According to DFT-r2SCAN, heavily Cl-doped GaN (P6₃mc) at a doping level of 6.1×10²⁰ cm⁻³ (1.39% of N replaced) (periodically doped with neutral impurities, r2SCAN cell parameters from before doping, excluding SOC) (remark: the same calculation in HSE06 missed its lab check) has a conductivity effective mass along c (pristine host, rigid-band model, same electron density) of 0.429 m_0 and a Drude effective mass transverse to the c axis of the dopant-free host with the same number of electrons in rigid bands of 0.482 m_0.
At the LAK on r²SCAN geometries level, rutile GeO2 (P42/mnm) doped with Sb on 2.08% of the Ge sites (7.5×10²⁰ cm⁻³) (periodically doped with neutral impurities, r2SCAN cell parameters from before doping, excluding SOC) (remark: the same calculation in HSE06 missed its lab check) shows a conductivity effective mass along c (pristine host, rigid-band model, same electron density) of 0.360 m_0 and a Drude effective mass transverse to the c axis of the dopant-free host with the same number of electrons in rigid bands of 0.449 m_0.
According to TASK on r²SCAN geometries, P-4m2 InAlP2 doped with 1.4×10²¹ cm⁻³ Cd (12.5% of the In sites) (ordered alloy, periodically repeated neutral dopants, lattice constants fixed at the undoped r2SCAN values, no SOC) (remark: the same calculation in HSE06 missed its lab check) has an optical effective mass along c of the undoped host in the rigid-band approximation at the same hole concentration of 0.706 m_0 and a rigid-band basal-plane (⊥ c) hole optical mass of the dopant-free host at the same carrier concentration of 0.662 m_0.
At the TASK on r²SCAN geometries level, H-doped Zn2SnO4 (P4122), 3.12% H_O, 1.5×10²¹ cm⁻³ (periodic array of neutral dopants, site beside 3 Zn and 1 Sn, at the undoped r2SCAN lattice, site symmetry 1, no SOC) (remark: the same calculation in HSE06 missed its lab check) shows a conductivity effective mass along c (pristine host, rigid-band model, same electron density) of 0.482 m_0 and a Drude effective mass transverse to the c axis of the dopant-free host with the same number of electrons in rigid bands of 0.489 m_0.
At the LAK on r²SCAN+rVV10 geometries level, heavily As-doped γ-InSe (R3m), [As] = 5.3×10²⁰ cm⁻³ (3.12% of Se sites) (bulk, neutral dopants in a periodic supercell, site with 3 In neighbors below the layer midplane (along z), pristine r2SCAN+rVV10 lattice constants, 3m site symmetry, SOC neglected) (remark: the same calculation in HSE06 missed its lab check; another form is close in energy, and other methods may prefer it) shows an optical effective mass along c of the undoped host in the rigid-band approximation at the same hole concentration of 0.254 m_0 and a rigid-band basal-plane (⊥ c) hole optical mass of the dopant-free host at the same carrier concentration of 1.41 m_0.
According to TASK on r²SCAN geometries, InGaZnO4 in the R3m structure with 11.1% Lu occupancy of the Zn positions (dopant density 1.4×10²¹ cm⁻³) (ordered uncharged dopants in a crystal with separate gallium and zinc layers, r2SCAN-optimized lattice of the undoped material, spin-orbit effects ignored) (remark: the same calculation in HSE06 missed its lab check) has a conductivity effective mass along c (pristine host, rigid-band model, same electron density) of 0.557 m_0 and a Drude effective mass transverse to the c axis of the dopant-free host with the same number of electrons in rigid bands of 0.444 m_0.
At the DFT-r2SCAN level, heavily La-doped ZnO (P6₃mc) at a doping level of 5.9×10²⁰ cm⁻³ (1.39% of Zn replaced) (periodically doped with neutral impurities, r2SCAN cell parameters from before doping, excluding SOC) (remark: the same calculation in HSE06 missed its lab check) shows a conductivity effective mass along c (pristine host, rigid-band model, same electron density) of 0.385 m_0 and a Drude effective mass transverse to the c axis of the dopant-free host with the same number of electrons in rigid bands of 0.401 m_0.
At the DFT-r2SCAN level, ZnO (P63mc) with Mo on 1.39% of the Zn sites (5.9×10²⁰ cm⁻³) (periodic array of neutral dopants, at the undoped r2SCAN lattice, site symmetry 3m, no spin-orbit coupling) (remark: the same calculation in HSE06 missed its lab check) shows a conductivity effective mass along c (pristine host, rigid-band model, same electron density) of 0.457 m_0 and a Drude effective mass transverse to the c axis of the dopant-free host with the same number of electrons in rigid bands of 0.477 m_0.
According to LAK on r²SCAN+rVV10 geometries, heavily Cl-doped γ-InSe (R3m), [Cl] = 3.4×10²⁰ cm⁻³ (2% of Se sites) (bulk layered crystal, neutral dopants (q = 0) in a periodic array, site coordinated by 3 In in the higher-z half of its layer, cell vectors fixed at the undoped r2SCAN+rVV10 lattice, no spin-orbit interaction) (remark: the same calculation in HSE06 missed its lab check) has a conductivity effective mass along c (pristine host, rigid-band model, same electron density) of 0.295 m_0 and a Drude effective mass transverse to the c axis of the dopant-free host with the same number of electrons in rigid bands of 0.337 m_0.
According to LAK on r²SCAN geometries, hexagonal ZnO (P63mc) with P substituting for 2.78% of the Zn atoms (1.2×10²¹ cm⁻³) (neutral dopant array, unrelaxed cell (undoped r2SCAN lattice), site symmetry m, SOC off) (remark: the same calculation in HSE06 missed its lab check; another form is close in energy, and other methods may prefer it) has a conductivity effective mass along c (pristine host, rigid-band model, same electron density) of 0.458 m_0 and a Drude effective mass transverse to the c axis of the dopant-free host with the same number of electrons in rigid bands of 0.475 m_0.
At the DFT-r2SCAN level, InGaZnO4 in the R3m structure with 11.1% Te occupancy of the In positions (dopant density 1.4×10²¹ cm⁻³) (Ga/Zn layer-ordered crystal, periodic neutral dopants on Cs sites, pristine r2SCAN cell, no SOC) (remark: the same calculation in HSE06 missed its lab check; another form is close in energy, and other methods may prefer it) shows a conductivity effective mass along c (pristine host, rigid-band model, same electron density) of 0.519 m_0 and a Drude effective mass transverse to the c axis of the dopant-free host with the same number of electrons in rigid bands of 0.444 m_0.
According to LAK on r²SCAN+rVV10 geometries, 2H-stacked WS2 (P63/mmc) in which antimony substitutes for 2.08% of the sulfur atoms (impurity density 7.7×10²⁰ cm⁻³) (neutral dopants periodically arranged in the layered bulk, cell fixed to the undoped r2SCAN+rVV10 one, spin-orbit interaction omitted) (remark: the same calculation in HSE06 missed its lab check) has an optical effective mass along c of the undoped host in the rigid-band approximation at the same hole concentration of 0.933 m_0 and a rigid-band basal-plane (⊥ c) hole optical mass of the dopant-free host at the same carrier concentration of 0.716 m_0.
At the LAK on r²SCAN geometries level, In:CdSe in the wurtzite (P6₃mc) structure at [In] = 2.4×10²⁰ cm⁻³, i.e. 1.39% of the Cd sites (neutral dopants in a periodic supercell, lattice constants fixed at the undoped r2SCAN+rVV10 values, without SOC) (remark: the same calculation in HSE06 missed its lab check) shows a conductivity effective mass along c (pristine host, rigid-band model, same electron density) of 0.252 m_0 and a Drude effective mass transverse to the c axis of the dopant-free host with the same number of electrons in rigid bands of 0.278 m_0.
At the DFT-r2SCAN level, ZnO (P63mc) with B on 1.39% of the Zn sites (5.9×10²⁰ cm⁻³) (periodic array of neutral dopants, at the undoped r2SCAN lattice, no spin-orbit coupling) (remark: the same calculation in HSE06 missed its lab check) shows a conductivity effective mass along c (pristine host, rigid-band model, same electron density) of 0.385 m_0 and a Drude effective mass transverse to the c axis of the dopant-free host with the same number of electrons in rigid bands of 0.401 m_0.
According to DFT-r2SCAN, GaN (P63mc) with Zr on 1.39% of the Ga sites (6.1×10²⁰ cm⁻³) (periodic array of neutral dopants, at the undoped r2SCAN lattice, no spin-orbit coupling) (remark: the same calculation in HSE06 missed its lab check) has a conductivity effective mass along c (pristine host, rigid-band model, same electron density) of 0.343 m_0 and a Drude effective mass transverse to the c axis of the dopant-free host with the same number of electrons in rigid bands of 0.386 m_0.